Computed values

| formula | symmetry | case | theory | remark | result |
|---|---|---|---|---|---|
| InMe3 adsorbed on fluorinated α-Al2O3(0001), with 5.1 terminal F and 5.1 bridging F per nm² | - | coverage 0.73 per nm², intact | RPBE-D3//r²SCAN+rVV10 | not checked against measurements; partly dissociated, with a bond stretched by over 18%; at best metastable, as a reacted form is lower in r2SCAN+rVV10; a bond of the surface opens | adsorption energy (negative if bound) -1.12 eV |
| Rh | Fm-3m | Pt randomly substituted for Rh, 25.0 for every 100 atomic sites of the perfect crystal | DFT-PBEsol | - | typical distance from Pt to the nearest Pt 2.71 Å; typical distance from Pt to the nearest Rh 2.68 Å; typical distance from Rh to the nearest Rh 2.66 Å |
| Pmc21 MgZnO2 doped with 1.3×10^21 cm^-3 H on O sites (3.12% substitution) | - | ordered alloy, periodic array of neutral dopants, site beside 2 Mg and 2 Zn, at the undoped r2SCAN lattice, site symmetry m, no spin-orbit coupling | DFT-r2SCAN | not checked against measurements; another form is close in energy, and other methods may prefer it | dopant scattering potential for electrons (rms matrix element times cell volume, between states 0.74 Å⁻¹ apart and 1.26 eV from the band edge) 180 eV Å³ |
| NbSi2 | P6222 | Sc in solid solution, chemical potentials bounded by the elemental phases or spontaneous vacancy formation, competing compounds not considered | DFT-r2SCAN | this method missed its lab check; this route is in doubt | equilibrium activation energy of diffusion by Nb vacancies, from its most stable site (Nb-rich) 8.70 eV; equilibrium activation energy of diffusion by Nb vacancies, from its most stable site (Si-rich) 6.98 eV |